Calculated properties

monoclinic Ba8Bi16O47S (Cm, no. 8)
functional: HSEsol
V/N: 17 Å3/atom